First-principles data

With AMSET without the carriers' screening of phonons (r²SCAN's bands fitted to HSE06's, with spin-orbit coupling), we obtain for tetragonal ZnSbAs in P4_12_12 (temperature: 600, bands: hse06, carriers: electrons, doping: 19) a polar optical phonon scattering rate of electrons in the pure crystal at 600 K of 10.3 per ps and a Seebeck coefficient calculated with AMSET at 600 K and an electron concentration of 10¹⁹ cm⁻³ of -240 μV/K.
Calculations on monoclinic AgTe7 in C2 (temperature: 600, bands: hse06, carriers: electrons, doping: 19) with AMSET without the carriers' screening of phonons (r²SCAN's bands fitted to HSE06's, with spin-orbit coupling) yield a polar optical phonon scattering rate of electrons in the pure crystal at 600 K of 55.6 per ps and a Seebeck coefficient calculated with AMSET at 600 K and an electron concentration of 10¹⁹ cm⁻³ of -422 μV/K.
Calculations on monoclinic PdS2 in P2_1/c (temperature: 600, bands: hse06, carriers: electrons, doping: 19) with AMSET without the carriers' screening of phonons (r²SCAN's bands fitted to HSE06's, with spin-orbit coupling) yield a polar optical phonon scattering rate of electrons in the pure crystal at 600 K of 19.4 per ps and a Seebeck coefficient calculated with AMSET at 600 K and an electron concentration of 10¹⁹ cm⁻³ of -479 μV/K.